Calculations on ScPt5Al2 in I4/mmm with hybrid DFT (HSE06) yield a bulk modulus B of 208 GPa. With SevenNet-l3i5 (machine-learned potential), we obtain for Mg2Hg4Se5S in #8 ((100)-plane biaxial strain: +0.75%) a lowest q = 0 optical phonon frequency ν_opt (minus sign if imaginary) of 24.70 cm⁻¹. Calculations on LaTi2InC in #123 with WC yield a net magnetization of 0.1 Bohr magnetons per atom. Calculations on Li2TaNbO6 in #38 ((001)-plane biaxial strain: +1%) with hybrid DFT (HSE06) yield a calculated direct band gap of 5.099 eV. Calculations on ordered Al0.25In0.75Se in #221 with DFT-PBEsol (remark: doubtful: the cell and its end members may not have kept one structure) yield a mixing energy relative to InSe and AlSe in the Fm-3m structure of 35.21 meV atom⁻¹. With DFT (r2SCAN), we obtain for Ni3Pb in #194 a formation energy of 0.2 eV per atom. Calculations on Mg2GaBiO6 in R3 with hybrid DFT (HSE06) yield a calculated direct band gap of 3.001 eV. Calculations on ScCuCoGa in #216 with SevenNet-0 (machine-learned potential) yield a bulk modulus B of 120 GPa.